Task: estimate the r2SCAN on r2SCAN+rVV10 geometries result for a C atom (in C8H24N4Ta; bonded to 3 H and N; one of 8 alike) of the adsorbed product of the step O-H* + Ta(NMe2)5 → O-Ta(NMe2)4* + HNMe2 on α-cristobalite SiO2(101) surface with 4.9 single silanol groups per nm² (adsorption density 0.61 nm⁻²) (remark: the product may have lower forms).
Answer: Bader atomic charge q(C) in the electronic ground state 0.34 e, Bader charge of C with the core hole (hole charge included) -0.73 e, adsorbate's uptake of Bader electrons in response to core ionisation (overstates the charge transfer) 0.08 and difference between the highest and lowest initial-state C 1s shifts of like atoms 0.47 eV

Q: What does binary-encounter-Bethe (BEB) theory on Hartree-Fock orbitals with an ωB97M-V threshold give for gaseous NbCl4 (name: niobium tetrachloride) (remark: not checked against measurements; Hartree-Fock's electronic state may differ from DFT's)?
A: The electron-impact ionisation rate coefficient for Maxwellian electrons at kT = 2 eV is 2.9e-16 m³/s, the electron-impact ionisation rate coefficient for Maxwellian electrons at kT = 3 eV is 2.5e-15 m³/s, the electron-impact ionisation rate coefficient for Maxwellian electrons at kT = 5 eV is 1.8e-14 m³/s and the electron-impact ionisation rate coefficient for Maxwellian electrons at kT = 10 eV is 1e-13 m³/s.